PBEsol gives Rb2MoWBr12 [R-3m] a density of states within about 0.4 eV of the Fermi level of 0.517 states/eV per atom, a spin polarisation near the Fermi level of 64.71 % and a largest spin moment on one atom of 1.162 μB.